Simulation summary

zinc-blende CdS in F-43m, Ge on Cd's site; HSE06; shortest Ge–S bond length, q = +2 2.27 Å; Ge dopant offset from the lattice site at q = +2 0.01 Å